Simulation summary

At the DFT-PBE level, cubic Cu4Br3Cl [#221] shows a mean electron mass of 0.31 m_e.
According to DFT-PBE, Ba2YNbO6 [Fm-3m] (+1.5% biaxial strain in the (001) plane) (remark: doubtful) has a mean electron mass of 0.71 m_e.
At the BLYP level, tetragonal ZrOS [#115] shows a mean electron mass of 1.14 m_e.
At the DFT-PBEsol level, trigonal InScN2 (indium scandium nitride) [#156] shows a mean electron mass of 0.20 m_e.
At the DFT-PBEsol level, triclinic HfSi2GeO8 [#2] (P = 12 GPa) shows a mean electron mass of 0.56 m_e.
According to PBE+D3, monoclinic BeCd2ZnSe4 (beryllium cadmium zinc selenide) [#6] (biaxially strained by +0.75% in the (100) plane) has a mean electron mass of 0.11 m_e.
According to DFT (LDA), orthorhombic Cd2ZnTe3 (cadmium zinc telluride) [#44] (biaxially strained by -3% in the (010) plane) has a mean electron mass of 0.07 m_e.
According to DFT-PBEsol, monoclinic Al2Ga2P2AsSb [#8] (-1.5% biaxial strain in (100), no Poisson relaxation) (remark: doubtful) has a mean electron mass of 0.29 m_e.
According to LAK, trigonal Sc2GaN3 (scandium gallium nitride) [#164] (biaxially strained by +2.4% in the (0001) plane) has a mean electron mass of 0.47 m_e.
According to DFT (r2SCAN), hexagonal BeLa2Sb2Te [#187] (P = 1.5 GPa) has a mean electron mass of 0.55 m_e.
According to DFT-PBEsol, trigonal LuF3 (lutetium fluoride) [#165] (+3.6% strain applied along the [0001] axis) (remark: doubtful) has a mean electron mass of 0.53 m_e.
According to DFT (r2SCAN), hexagonal ZnS (zinc sulfide) [#186] (biaxially strained by -0.8% in the (0001) plane) has a mean electron mass of 0.20 m_e. Measurements on unstrained ZnS (hexagonal (C6v)) find an electron mass of 0.28 m_e (single crystal).
At the DFT-PBEsol level, rhombohedral GaAl3P3As [#160] (+3% strain applied along the [0001] axis) shows a mean electron mass of 0.33 m_e.
At the PBE+D3 level, monoclinic Cd3HgS3Se [#6] (under uniaxial strain of +3% in the [001] direction, other dimensions fixed) shows a mean electron mass of 0.07 m_e.
At the r2SCAN+D3(BJ) level, trigonal InGa3Se3S [#156] (biaxially strained by +2% in the (0001) plane) shows a mean electron mass of 0.15 m_e.
At the revTPSS level, KScZr2O6 [Amm2] shows a mean electron mass of 1.52 m_e.
At the DFT-PBE level, CdP2 [I4122] (+4.5% shear strain between [110] and [001]) shows a mean electron mass of 0.31 m_e.
At the DFT (LDA) level, MgZnSe2 [P3m1] shows a mean electron mass of 0.12 m_e.
At the DFT-PBE level, wurtzite AlN [#186] (+0.8% strain applied along the [0001] axis) shows a mean electron mass of 0.29 m_e.
At the DFT (LDA) level, rhombohedral NaCrSe2 (sodium chromium selenide) [#166] (under uniaxial strain of +1.5% in the [1-100] direction, other dimensions fixed) (remark: doubtful) shows a mean electron mass of 0.34 m_e.
According to DFT (r2SCAN), matlockite-type BaFCl has a mean electron mass of 0.55 m_e.
According to vdW-DF2, rhombohedral Cd5S3Se2 [#160] (P = 4 GPa) has a mean electron mass of 0.07 m_e.
According to DFT-PBE, trigonal CaCd2As2 (calcium cadmium arsenide) [#164] (biaxially strained by -0.5% in the (0001) plane) (remark: doubtful: the gap is so narrow that the bands may be inverted) has a mean electron mass of 0.03 m_e.
According to DFT (LDA), Al2PAs [P-4m2] has a mean electron mass of 0.29 m_e.
At the rev-vdW-DF2 level, hexagonal GeSiC2 [#187] shows a mean electron mass of 0.43 m_e.
According to DFT-PBE, orthorhombic Rb2S3 (rubidium sulfide) [#36] (biaxially strained by -1% in the (100) plane) has a mean electron mass of 0.65 m_e.
At the DFT-PBEsol level, trigonal CsAg3O2 (cesium silver oxide) [#164] shows a mean electron mass of 1.36 m_e.
According to DFT-PBE, orthorhombic ZrTi3O8 (zirconium titanium oxide) [#21] (under uniaxial strain of +2% in the [001] direction, other dimensions fixed) has a mean electron mass of 0.70 m_e.
At the DFT (LDA) level, Sc5InN6 [Cmmm] (remark: doubtful: the gap is so narrow that the bands may be inverted) shows a mean electron mass of 0.24 m_e.
According to DFT-PBEsol, orthorhombic ScAlN2 (scandium aluminum nitride) [#33] (-2.25% biaxial strain in (100), no Poisson relaxation) (remark: doubtful) has a mean electron mass of 1.04 m_e.
According to DFT (r2SCAN), MgGe3Zn2O6 [P3m1] has a mean electron mass of 0.43 m_e.
According to DFT (r2SCAN), tetragonal Cs3NbO8 (cesium niobium oxide) [#121] has a mean electron mass of 2.06 m_e.